Calculations on Ni3Sn5Sb [P2/m] with r²SCAN yield a mean Bader basin volume (Ni) of 15.1 Å³, a mean Bader basin volume (Sn) of 23.3 Å³ and a mean Bader basin volume (Sb) of 24.9 Å³.
With r²SCAN, we obtain for Ca₄Ag₃Si [R3̄m, no. 166] a shear modulus of 24.5 GPa, a Young's modulus of 61.9 GPa, a Poisson ratio of 0.26, a density of 4.35 g/cm³, a hydrostatic bulk modulus of 43.3 GPa and a universal anisotropy index of 0.28.
With r²SCAN+rVV10, we obtain for La₄GeSe₃ [I4/mmm, no. 139] a mean interband ε2 from 800 to 2500 nm of 5.4.
Calculations on RbCu₂HfCl₈ [P1̄, no. 2] with r²SCAN+U+rVV10 yield an energy above hull of 45 meV/atom, a density of 3.56 g/cm³ and a formation energy with spin-orbit coupling of -1.552 eV/atom.
Calculations on Tl₃PbBr₅ [P4₁, no. 76] with r²SCAN shifted to the HSE06 gap with spin–orbit coupling yield a refractive index at 589 nm (across c) of 2.54 and a refractive index at 589 nm (along c) of 2.57.
With r²SCAN, we obtain for tin-119 Mössbauer spectra of Mg₂PdSn [P4/mmm, no. 123] an isomer shift against CaSnO3 or SnO2 (Sn) of 2.42 mm/s, a quadrupole splitting (Sn) of 0.48 mm/s, a field gradient Vzz (Sn) of -5.76 ×10²¹ V/m² and a field gradient's asymmetry (Sn) of 0.00.
With r²SCAN, we obtain for Cs₃Cu₅O₄ [P2₁/c, no. 14] an electron mass (along b) of 0.87 m_e, an electron mass (at 7° from [101]) of 1.7 m_e and an electron mass (at 14° from [10−1]) of 2.6 m_e.
Calculations on BaPtO₃ [P6₃cm, no. 185] with r²SCAN yield a mean Bader charge (Ba) of 1.64 e, a mean Bader charge (Pt) of 1.44 e and a mean Bader charge (O) of -1.03 e.
With r²SCAN, we obtain for Y₂AuSi [Amm2, no. 38] a mean interband ε2 from 800 to 2500 nm of 22.
With r²SCAN+rVV10, we obtain for FrLaZnTe₃ [Cmcm, no. 63] a field gradient Vzz (Zn) of -3.44 ×10²¹ V/m², a field gradient's asymmetry (Zn) of 0.31, a quadrupole coupling size (Zn) of 10.2 MHz and a highest NQR line (Zn) of 2.99 MHz.
With r²SCAN, we obtain for Pd₁₂Bi₃Te [P4/mmm, no. 123] a reflectance (450 nm) of 62 %, a reflectance (550 nm) of 64 %, a reflectance (633 nm) of 66 % and a reflectance (650 nm) of 65 %.
Calculations on C₇H₁₆ClNO₄ [P2₁, no. 4] with r²SCAN+rVV10 yield a bulk modulus of 20 GPa.
Calculations on Li2CdCrCl6 [P1] with r²SCAN+U shifted to the HSE06 gap yield a refractive index at long wavelengths of 1.77, an electronic permittivity of 3.14, a refractive index at 589 nm of 1.80, a birefringence at long wavelengths of 0.033, a birefringence at 589 nm of 0.038 and a Abbe number of 36.
Calculations on Sr₁₇Ta₁₀S₄₂ [P1, no. 1] with r²SCAN yield a r2SCAN gap without the coupling of 2.07 eV.
Calculations on Cs2TlMoBr6 [Fm-3m] with r²SCAN+U+rVV10 yield a distance to the next valence band of its spin of 0.19 eV.
Calculations on Nb₃Se₃S [P6₃/m, no. 176] with r²SCAN yield a bulk modulus of 86 GPa.
With r²SCAN+rVV10, we obtain for Sr₂GeP₂ [P2₁/c, no. 14] an elastic constant (C46) of -6.7 GPa.
With r²SCAN, we obtain for orthorhombic MgGeN₂ a bulk modulus of 162 GPa.
With r²SCAN with spin–orbit coupling, we obtain for K2Mo3O10 [C2/c] a r2SCAN gap with the coupling of 3.73 eV.
Calculations on Pd₄AuTe₈ [R3̄m, no. 166] with r²SCAN+rVV10 yield a mean Bader charge (Pd) of -0.14 e, a mean Bader charge (Au) of -0.22 e and a mean Bader charge (Te) of 0.10 e.
With r²SCAN, we obtain for MgPd₄Ag₃ [I4/mmm, no. 139] (remark: metallic, and in good metals electrons carry most of the heat) a bulk over shear modulus of 3.39, a longitudinal sound speed of 4.25 km/s, a transverse sound speed of 1.95 km/s, a mean sound speed of 2.20 km/s, a Debye temperature of 261 K and a minimum lattice thermal conductivity of 0.72 W/(m K).
Calculations on Cs₂RbScF₆ [Fm3̄m, no. 225] with r²SCAN yield a mean Bader basin volume (Cs) of 36.6 Å³, a mean Bader basin volume (Rb) of 23.6 Å³, a mean Bader basin volume (Sc) of 8.0 Å³ and a mean Bader basin volume (F) of 16.8 Å³.
With r²SCAN, we obtain for MgIrAsO₆ [P3̄1c, no. 163] a shear modulus of 76.9 GPa, a Young's modulus of 196 GPa, a Poisson ratio of 0.28, a density of 6.79 g/cm³, a hydrostatic bulk modulus of 132 GPa and a universal anisotropy index of 0.53.
Calculations on C₁₂H₃₆Cl₂MoP₄ [I4̄2m, no. 121] with r²SCAN+rVV10 yield an electrons per atom (filled shells, Mo 4d) of 5.3, a band centre from the valence band top (filled shells, Mo 4d) of -1.71 eV, an electrons per atom (filled shells, C 2p) of 3.6, an electrons per atom (filled shells, P 3p) of 2.9, an electrons per atom (filled shells, H 1s) of 0.6 and a band centre from the valence band top (filled shells, H 1s) of -6.52 eV.
Calculations on Fr₂RbGaF₆ [Fm3̄m, no. 225] with r²SCAN yield a formation energy of -3.0 eV/atom.
Calculations on Ta₅Ga₂Sn [Fmmm, no. 69] with r²SCAN yield a states at the Fermi level per eV per atom of its element (Ta 5d) of 0.84, a states at the Fermi level per eV per atom of its element (Ga 4s) of 0.014, a states at the Fermi level per eV per atom of its element (Ga 4p) of 0.14, a states at the Fermi level per eV per atom of its element (Sn 5s) of 0.023 and a states at the Fermi level per eV per atom of its element (Sn 5p) of 0.11.
With r²SCAN, we obtain for Ca₅TiN₄F₂ [Amm2, no. 38] a formation energy of -2.0 eV/atom.
Calculations on La₃Rh₄Zn₄ [Immm, no. 71] with r²SCAN yield a shear modulus of 21.7 GPa, a Young's modulus of 60.6 GPa, a Poisson ratio of 0.40, a density of 8.43 g/cm³, a hydrostatic bulk modulus of 99.6 GPa and a universal anisotropy index of 2.4.
With HSE06, we obtain for C₁₄H₁₃NO₂ [P1̄, no. 2] a computed least direct gap of 3.06 eV and a computed band gap with spin-orbit coupling of 3.04 eV.
Calculations on CuCoAlO₄ [P4₁22, no. 91] with r²SCAN+U (remark: One compound that might be among its lowest competing phases, Cu5Co19O32 (structure by analogy, space group R3m, with 56 atoms in its primitive cell), went uncalculated, so the energy above the hull may be too low) yield an energy above hull of 52 meV/atom.
With r²SCAN+rVV10, we obtain for K₂NbCl₆ [P4/mnc, no. 128] an electron density of states mass of 2.2 m_e, an effective density of conduction states at 300 K of 8e+19 per cm³, a distance to the next conduction band of its spin of 0.00 eV, a distance to the conduction bottom of the other spin of 0.44 eV, a hole mass of 2.7 m_e and a hole density of states mass of 1.8 m_e.
With r²SCAN shifted to the HSE06 gap, we obtain for Sr6ZnRu2O12 [C2/m] a refractive index at 589 nm (perpendicular to the ab plane) of 2.33, a refractive index at 589 nm (along b) of 2.58 and a refractive index at 589 nm (along a) of 2.60.